r²SCAN gives an O atom (bonded to 4 In; to 3 In without the defect; 2.37 Å from the defect) at interstitial H (charge -1; as H on metal; nearest metals In at 1.9 Å, In at 1.9 Å, In at 2.3 Å, In at 3.0 Å and Zn at 3.6 Å) in amorphous In-Zn oxide (In:Zn = 5:1) (remark: not checked against measurements; a learned potential made the glass; usually not the lowest form at this charge; without the cell's charged background, about 0.2 eV higher per unit of positive charge; with the core hole its sign may differ) an initial-state O 1s core-level shift (CLS) from the mean O binding energy in the defect-free film of -0.53 eV and an initial-state contribution to the O 1s binding energy shift, referenced to the same atom with no defect present of -0.15 eV.
r²SCAN predicts that an O atom (bonded to 2 Ga and 1 Zn; 3.00 Å from the defect) at an O vacancy (charge 0; the missing O was bonded to 1 Ga and 3 Zn; nearest metals Zn at 1.6 Å, Ga at 1.6 Å, Zn at 2.4 Å, Zn at 2.4 Å and Ga at 3.2 Å) in amorphous Ga-Zn-O with Ga:Zn = 1:5 (remark: not checked against measurements; a learned potential made the glass; with the core hole its sign may differ) has an initial-state O 1s core-level shift (CLS) from the mean O binding energy in the defect-free film of 0.14 eV and an initial-state contribution to the O 1s binding energy shift, referenced to the same atom with no defect present of 0.01 eV.
r²SCAN predicts that an O atom (bonded to 1 In and 2 Ga; 3.68 Å from the defect) at an O vacancy holding one H (charge -1; as H on metal; the missing O was bonded to 3 In; nearest metals In at 1.7 Å, In at 1.7 Å, In at 2.2 Å, Zn at 3.1 Å and Zn at 3.3 Å) in amorphous InGaZnO4 of low density (4.75 g/cm³) (remark: not checked against measurements; a learned potential made the glass; it may ionize in a larger cell; metals trap two of the electrons, and in HSE06 such forms are almost never as stable as charge +1; without the cell's charged background, about 0.2 eV higher per unit of positive charge; with the core hole its sign may differ) has an initial-state O 1s core-level shift (CLS) from the mean O binding energy in the defect-free film of -0.30 eV and an initial-state contribution to the O 1s binding energy shift, referenced to the same atom with no defect present of -0.25 eV.
r²SCAN predicts that an O atom (bonded to 1 In and 2 Ga; 3.53 Å from the defect) at an O vacancy (charge +2; the missing O was bonded to 1 In and 2 Ga; nearest metals Ga at 1.9 Å, In at 2.2 Å, Ga at 2.3 Å, Ga at 3.2 Å and Ga at 3.3 Å) in amorphous In-Ga-O with In:Ga = 1:5 (remark: not checked against measurements; a learned potential made the glass; without the cell's charged background, about 0.2 eV higher per unit of positive charge; with the core hole its sign may differ) has an initial-state O 1s core-level shift (CLS) from the mean O binding energy in the defect-free film of 0.09 eV and an initial-state contribution to the O 1s binding energy shift, referenced to the same atom with no defect present of -0.12 eV.
r²SCAN predicts that an O atom (bonded to 1 Ga and 3 Zn; 3.89 Å from the defect) at interstitial H (charge +1; as a hydroxyl; nearest metals Zn at 2.2 Å, Ga at 2.3 Å, Zn at 2.4 Å, Zn at 2.6 Å and Ga at 2.6 Å) in amorphous Ga-Zn-O with Ga:Zn = 1:1 (remark: not checked against measurements; a learned potential made the glass; without the cell's charged background, about 0.2 eV higher per unit of positive charge; with the core hole its sign may differ) has an initial-state O 1s core-level shift (CLS) from the mean O binding energy in the defect-free film of 0.97 eV and an initial-state contribution to the O 1s binding energy shift, referenced to the same atom with no defect present of 0.05 eV.
r²SCAN predicts that an O atom (neighbours Zn at 1.97 Å (which has 4 O), Ga at 1.99 Å (4 O), Zn at 2.02 Å (4 O), Zn at 2.03 Å (4 O); 3.78 Å from the defect) at an O vacancy with one H 4.0 Å away (charge -1; as H on metal; the missing O was bonded to 1 Ga and 2 Zn; the metals nearest to the vacant site are Zn at 1.4 Å, Zn at 1.7 Å, Ga at 2.1 Å, Ga at 3.1 Å and Zn at 3.2 Å) in amorphous Ga-Zn-O with Ga:Zn = 1:2 (remark: not checked against measurements; a learned potential made the glass; metals trap two of the electrons, and in HSE06 such forms are almost never as stable as charge +1; without the cell's charged background, about 0.2 eV higher per unit of positive charge; with the core hole its sign may differ) has an initial-state O 1s core-level shift (CLS) from the mean O binding energy in the defect-free film of 0.04 eV and an initial-state contribution to the O 1s binding energy shift, referenced to the same atom with no defect present of 0.34 eV.